Computed values

[RPBE on rescaled r2SCAN geometries] TaN in P-6m2, one I atom captured by the Ta monovacancy (remark: not checked against measurements; the small cell strains the interstitial, raising its energy): common logarithm of the vacancy content per matrix atom that puts half of the I in I–vacancy complexes at 100 °C = -132.5, common logarithm of the vacancy content per matrix atom that puts half of the I in I–vacancy complexes at 400 °C = -73.5, common logarithm of the vacancy content per matrix atom that puts half of the I in I–vacancy complexes at 800 °C = -46.2